DFT results

[LAK on r²SCAN geometries] non-crystalline In-Zn oxide of metal composition In:Zn = 5:1, In atom (bonded to 6 O; 3.77 Å from the defect) (the higher in coupling of 2 such) at an O vacancy holding two H (charge 0; as two H on metals; the missing O was bonded to 2 In and 1 Zn; nearest metals Zn at 2.0 Å, In at 2.2 Å, In at 2.5 Å, Zn at 2.7 Å and In at 3.5 Å) (remark: such values missed their lab check, which had only other elements; a learned potential made the glass; includes a lasting rearrangement of the glass): indium-115 quadrupolar coupling C_Q = 267 MHz
[HSE06 on r²SCAN geometries] amorphous In-Ga-Zn oxide (In:Ga:Zn = 4:1:1), In atom (neighbours O at 2.14, 2.14, 2.15, 2.19 and 2.22 Å; H at 2.06 Å; nearest metal In at 3.19 Å; 2.06 Å from the defect) at an O vacancy holding one H (charge +1; as H on metal; the missing O was bonded to 3 In; nearest metals In at 2.1 Å, In at 2.2 Å, In at 2.2 Å, In at 3.0 Å and In at 3.5 Å) (remark: such values missed their lab check, which had only other elements; a learned potential made the glass): indium-115 quadrupolar coupling C_Q = 109 MHz, ηQ = 0.66
[LAK on r²SCAN geometries] amorphous In2O3, In atom (bonded to 6 O; 3.09 Å from the defect) at interstitial H (charge -1; as a hydroxyl; nearest metals In at 2.3 Å, In at 2.7 Å, In at 2.7 Å, In at 2.8 Å and In at 3.1 Å) (remark: such values missed their lab check, which had only other elements; a learned potential made the glass; it may ionize in a larger cell; metals trap two of the electrons, and in HSE06 such forms are almost never as stable as charge +1; includes a lasting rearrangement of the glass): indium-115 quadrupolar coupling C_Q = -317 MHz
[DFT-r2SCAN] a-InGaZnO (In:Ga:Zn = 3:1:1), In atom (bonded to 6 O; 3.85 Å from the defect) at interstitial H (charge +1; as a hydroxyl; nearest metals Ga at 2.4 Å, In at 2.6 Å, In at 2.7 Å, Zn at 2.8 Å and In at 3.0 Å) (remark: such values missed their lab check, which had only other elements; a learned potential made the glass): indium-115 quadrupolar coupling C_Q = 267 MHz, ηQ = 0.79
[HSE06 on r²SCAN geometries] non-crystalline In-Ga oxide of metal composition In:Ga = 3:1, In atom (bonded to 5 O; to 6 O without the defect; 2.51 Å from the defect) at an O vacancy holding two H (charge +2; as one H on metal and a hydroxyl; the missing O was bonded to 4 In; nearest metals In at 2.2 Å, In at 2.2 Å, In at 2.2 Å, In at 2.7 Å and In at 3.8 Å) (remark: such values missed their lab check, which had only other elements; a learned potential made the glass): indium-115 quadrupolar coupling C_Q = 317 MHz
[LAK on r²SCAN geometries] a-InGaZnO (In:Ga:Zn = 2:1:2), In atom (bonded to 6 O at 2.07 to 2.45 Å), pristine structure from quench run 7 (remark: such values missed their lab check, which had only other elements; a learned potential made the glass): indium-115 quadrupolar coupling C_Q = -332 MHz
[LAK on r²SCAN geometries] a-InGaZnO (In:Ga:Zn = 10:1:1), In atom (bonded to 6 O at 2.10 to 2.33 Å), pristine structure from quench run 6 (remark: such values missed their lab check, which had only other elements; a learned potential made the glass): indium-115 quadrupolar coupling C_Q = -228 MHz
[HSE06 on r²SCAN geometries] non-crystalline In-Ga oxide of metal composition In:Ga = 2:1, In atom (bonded to 6 O; 2.51 Å from the defect) at interstitial H (charge +1; as a hydroxyl; nearest metals In at 2.5 Å, In at 2.5 Å, In at 2.6 Å, In at 2.9 Å and Ga at 3.0 Å) (remark: such values missed their lab check, which had only other elements; a learned potential made the glass): indium-115 quadrupolar coupling C_Q = -79 MHz